## fluorite-type CoSi2 (Fm-3m), B on Si's site next to a vacancy of Si, in the lowest form on its migration path
r²SCAN results
remark: a rival form or path lies close; not checked against measurements
lowest principal value of the elastic dipole (positive if it expands the crystal): -24.3 eV
middle principal value of the elastic dipole (positive if it expands the crystal): -15.7 eV
highest principal value of the elastic dipole (positive if it expands the crystal): -6.2 eV

## wurtzite GaN, interstitial fluorine, lowest-energy configuration for each charge state
r²SCAN results
remark: not checked against measurements
lowest principal value of the elastic dipole (positive if it expands the crystal) (charge -1, Fermi level at the valence band top): 9.1 eV
middle principal value of the elastic dipole (positive if it expands the crystal) (charge -1, Fermi level at the valence band top): 9.1 eV
highest principal value of the elastic dipole (positive if it expands the crystal) (charge -1, Fermi level at the valence band top): 12.3 eV

## ordered Hf0.5Zr0.5O2 (Pc, #7), interstitial oxygen complexed with interstitial hydrogen, chemically ordered alloy, most stable configuration at every charge state
DD-r2SCAN results
remark: not checked against measurements
lowest principal value of the elastic dipole (positive if it expands the crystal) (charge -3, Fermi level at the valence band top): 2.0 eV
middle principal value of the elastic dipole (positive if it expands the crystal) (charge -3, Fermi level at the valence band top): 18.3 eV
highest principal value of the elastic dipole (positive if it expands the crystal) (charge -3, Fermi level at the valence band top): 28.0 eV

## β-Si3N4, silicon-on-nitrogen antisite defect complexed with an oxygen atom occupying a nitrogen lattice site, lowest-energy configuration for each charge state
DD-r2SCAN results
remark: not checked against measurements
lowest principal value of the elastic dipole (positive if it expands the crystal) (charge -2, Fermi level at the valence band top): 19.6 eV
middle principal value of the elastic dipole (positive if it expands the crystal) (charge -2, Fermi level at the valence band top): 28.4 eV
highest principal value of the elastic dipole (positive if it expands the crystal) (charge -2, Fermi level at the valence band top): 35.5 eV

## β-Ga2O3 (C2/m), Cu on Ga's site, in its lowest form at each charge
r²SCAN results
remark: the supercell may bias an open shell's anisotropy; not checked against measurements
lowest principal value of the elastic dipole (positive if it expands the crystal) (charge 0): -1.1 eV
middle principal value of the elastic dipole (positive if it expands the crystal) (charge 0): -0.9 eV
highest principal value of the elastic dipole (positive if it expands the crystal) (charge 0): -0.5 eV

## indium gallium zinc oxide (InGaZnO4) (P2/m, #10), tin atom occupying an indium lattice site complexed with a nitrogen atom occupying an oxygen lattice site, ordered cation arrangement, most stable geometry at each charge q
r²SCAN results
remark: the pair may not be bound; the supercell may bias an open shell's anisotropy; not checked against measurements
lowest principal value of the elastic dipole (positive if it expands the crystal) (charge +1, Fermi level at the valence band top): -1.6 eV
middle principal value of the elastic dipole (positive if it expands the crystal) (charge +1, Fermi level at the valence band top): 0.9 eV
highest principal value of the elastic dipole (positive if it expands the crystal) (charge +1, Fermi level at the valence band top): 7.1 eV

## anatase (TiO2), interstitial hydrogen, lowest-energy configuration for each charge state
HSE results
remark: not checked against measurements
lowest principal value of the elastic dipole (positive if it expands the crystal) (charge +1, Fermi level at the valence band top): 2.4 eV
middle principal value of the elastic dipole (positive if it expands the crystal) (charge +1, Fermi level at the valence band top): 3.7 eV
highest principal value of the elastic dipole (positive if it expands the crystal) (charge +1, Fermi level at the valence band top): 4.9 eV

## cubic Y2O3, oxygen vacancy defect complexed with a carbon atom occupying an oxygen lattice site, in the most stable geometry along its diffusion pathway
HSE results
remark: a rival form or path lies close; not checked against measurements
lowest principal value of the elastic dipole (positive if it expands the crystal) (charge 0): -8.9 eV
middle principal value of the elastic dipole (positive if it expands the crystal) (charge 0): 0.6 eV
highest principal value of the elastic dipole (positive if it expands the crystal) (charge 0): 6.4 eV

## 2H-AlN, nitrogen vacancy defect complexed with a carbon atom occupying a nitrogen lattice site, lowest-energy configuration for each charge state
r²SCAN results
remark: not checked against measurements
lowest principal value of the elastic dipole (positive if it expands the crystal) (charge 0): 1.4 eV
middle principal value of the elastic dipole (positive if it expands the crystal) (charge 0): 4.3 eV
highest principal value of the elastic dipole (positive if it expands the crystal) (charge 0): 5.9 eV

## 4H-SiC, interstitial arsenic, in the most stable geometry along its diffusion pathway
HSE results
remark: a rival form or path lies close; the supercell may bias an open shell's anisotropy; not checked against measurements
lowest principal value of the elastic dipole (positive if it expands the crystal) (charge +1, Fermi level at the valence band top): 33.2 eV
middle principal value of the elastic dipole (positive if it expands the crystal) (charge +1, Fermi level at the valence band top): 33.7 eV
highest principal value of the elastic dipole (positive if it expands the crystal) (charge +1, Fermi level at the valence band top): 53.8 eV

## alpha-Ge, interstitial oxygen complexed with arsenic at a substitutional site, lowest-energy configuration for each charge state
DD-r2SCAN results
lowest principal value of the elastic dipole (positive if it expands the crystal) (charge +1, Fermi level at the valence band top): 3.1 eV
middle principal value of the elastic dipole (positive if it expands the crystal) (charge +1, Fermi level at the valence band top): 3.7 eV
highest principal value of the elastic dipole (positive if it expands the crystal) (charge +1, Fermi level at the valence band top): 14.9 eV

## bixbyite In2O3 (Ia-3), N on O's site next to a vacancy of O, in the lowest form on its migration path
HSE results
remark: a rival form or path lies close; not checked against measurements
lowest principal value of the elastic dipole (positive if it expands the crystal) (charge +1, Fermi level at the valence band top): 2.4 eV
middle principal value of the elastic dipole (positive if it expands the crystal) (charge +1, Fermi level at the valence band top): 4.6 eV
highest principal value of the elastic dipole (positive if it expands the crystal) (charge +1, Fermi level at the valence band top): 6.6 eV

## baddeleyite-type HfO2, interstitial helium, in the most stable geometry along its diffusion pathway
r²SCAN results
remark: not checked against measurements
lowest principal value of the elastic dipole (positive if it expands the crystal) (charge 0): 2.1 eV
middle principal value of the elastic dipole (positive if it expands the crystal) (charge 0): 3.3 eV
highest principal value of the elastic dipole (positive if it expands the crystal) (charge 0): 4.9 eV

## low quartz (SiO2), iron atom occupying a silicon lattice site, lowest-energy configuration for each charge state
HSE results
remark: the supercell may bias an open shell's anisotropy; not checked against measurements
lowest principal value of the elastic dipole (positive if it expands the crystal) (charge 0): -1.1 eV
middle principal value of the elastic dipole (positive if it expands the crystal) (charge 0): 1.1 eV
highest principal value of the elastic dipole (positive if it expands the crystal) (charge 0): 4.1 eV

## face-centered cubic Au, palladium-vacancy complex, in the most stable geometry along its diffusion pathway
RPBE results
remark: a rival form or path lies close; the same calculation in PBEsol missed its lab check
lowest principal value of the elastic dipole (positive if it expands the crystal): -8.5 eV
middle principal value of the elastic dipole (positive if it expands the crystal): -8.3 eV
highest principal value of the elastic dipole (positive if it expands the crystal): -8.3 eV

## orthorhombic NiSi (Pnma, #62), sulfur atom occupying a nickel lattice site
RPBE results
remark: not checked against measurements
lowest principal value of the elastic dipole (positive if it expands the crystal): 9.0 eV
middle principal value of the elastic dipole (positive if it expands the crystal): 12.0 eV
highest principal value of the elastic dipole (positive if it expands the crystal): 12.4 eV

## alpha-Al2O3, cobalt atom occupying an aluminum lattice site, lowest-energy configuration for each charge state
HSE results
remark: the supercell may bias an open shell's anisotropy; not checked against measurements
lowest principal value of the elastic dipole (positive if it expands the crystal) (charge +1, Fermi level at the valence band top): -2.7 eV
middle principal value of the elastic dipole (positive if it expands the crystal) (charge +1, Fermi level at the valence band top): -2.7 eV
highest principal value of the elastic dipole (positive if it expands the crystal) (charge +1, Fermi level at the valence band top): 4.7 eV

## Si-I, interstitial oxygen complexed with interstitial hydrogen, lowest-energy configuration for each charge state
HSE results
lowest principal value of the elastic dipole (positive if it expands the crystal) (charge -1, Fermi level at the valence band top): 4.2 eV
middle principal value of the elastic dipole (positive if it expands the crystal) (charge -1, Fermi level at the valence band top): 4.2 eV
highest principal value of the elastic dipole (positive if it expands the crystal) (charge -1, Fermi level at the valence band top): 13.2 eV

## fcc Cu, tungsten-vacancy complex, in the most stable geometry along its diffusion pathway
GGA-PBEsol results
remark: a rival form or path lies close; this method missed its lab check
lowest principal value of the elastic dipole (positive if it expands the crystal): 1.4 eV
middle principal value of the elastic dipole (positive if it expands the crystal): 1.4 eV
highest principal value of the elastic dipole (positive if it expands the crystal): 1.9 eV

## alpha-Ti (P63/mmc), In on Ti's site
r²SCAN results
remark: the same calculation in PBEsol missed its lab check
lowest principal value of the elastic dipole (positive if it expands the crystal): 1.7 eV
middle principal value of the elastic dipole (positive if it expands the crystal): 1.7 eV
highest principal value of the elastic dipole (positive if it expands the crystal): 4.7 eV

## hexagonal La2O3, manganese atom occupying a lanthanum lattice site, lowest-energy configuration for each charge state
r²SCAN results
remark: the supercell may bias an open shell's anisotropy; not checked against measurements
lowest principal value of the elastic dipole (positive if it expands the crystal) (charge 0): -7.7 eV
middle principal value of the elastic dipole (positive if it expands the crystal) (charge 0): -2.1 eV
highest principal value of the elastic dipole (positive if it expands the crystal) (charge 0): 0.1 eV

## argutite (GeO2), interstitial fluorine, in the most stable geometry along its diffusion pathway
GGA-PBEsol results
remark: a rival form or path lies close; not checked against measurements
lowest principal value of the elastic dipole (positive if it expands the crystal) (charge +1, Fermi level at the valence band top): 10.4 eV
middle principal value of the elastic dipole (positive if it expands the crystal) (charge +1, Fermi level at the valence band top): 14.4 eV
highest principal value of the elastic dipole (positive if it expands the crystal) (charge +1, Fermi level at the valence band top): 23.2 eV

## zircon-type ZrSiO4, interstitial carbon, in the most stable geometry along its diffusion pathway
HSE results
remark: a rival form or path lies close; not checked against measurements
lowest principal value of the elastic dipole (positive if it expands the crystal) (charge +4, Fermi level at the valence band top): 8.8 eV
middle principal value of the elastic dipole (positive if it expands the crystal) (charge +4, Fermi level at the valence band top): 13.0 eV
highest principal value of the elastic dipole (positive if it expands the crystal) (charge +4, Fermi level at the valence band top): 22.3 eV

## rutile SnO2 (P42/mnm), Al on Sn's site, in its lowest form at each charge
HSE results
remark: not checked against measurements
lowest principal value of the elastic dipole (positive if it expands the crystal) (charge -1, Fermi level at the valence band top): -13.8 eV
middle principal value of the elastic dipole (positive if it expands the crystal) (charge -1, Fermi level at the valence band top): -9.6 eV
highest principal value of the elastic dipole (positive if it expands the crystal) (charge -1, Fermi level at the valence band top): -7.6 eV